DFT results

## NaP$_{2}$Sn$_{2}$Sr in #99
r2SCAN+rVV10, from the optical spectrum results
Drude plasma energy ħω_p: 2.98 eV

## BNb$_{2}$Sn in #194
r2SCAN, from the optical spectrum results
Drude plasma energy ħω_p: 4.68 eV

## Br$_{2}$NZr$_{2}$ in #164
r2SCAN, from the optical spectrum results
Drude plasma energy ħω_p: 3.91 eV

## Chevrel-phase Mo$_{6}$NaSe$_{8}$
r2SCAN, from the optical spectrum results
Drude plasma energy ħω_p: 1.37 eV

## Au$_{2}$Ga$_{2}$In in #194
r2SCAN, from the optical spectrum results
Drude plasma energy ħω_p: 6.59 eV

## SrCu in P63/mmc
r2SCAN, from the optical spectrum results
Drude plasma energy ħω_p: 3.96 eV

## Cu$_{2}$InY$_{2}$ in #127
r2SCAN, from the optical spectrum results
Drude plasma energy ħω_p: 3.98 eV

## CsTe$_{6}$Zr$_{2}$ in #71, wavelength: 633, thickness: 10
r2SCAN, from the optical spectrum results
Drude plasma energy ħω_p: 4.08 eV

## KP$_{2}$Pt$_{2}$ in #139
r2SCAN, from the optical spectrum results
Drude plasma energy ħω_p: 5.37 eV

## As$_{2}$BaPd$_{2}$ in #123
r2SCAN, from the optical spectrum results
Drude plasma energy ħω_p: 4.23 eV

## CuCdSb in F-43m
r2SCAN+rVV10, from the optical spectrum results
Drude plasma energy ħω_p: 5.01 eV

## LiPt$_{2}$ in #227, wavelength: 633, thickness: 10
PBEsol, from the optical spectrum results
Drude plasma energy ħω_p: 5.58 eV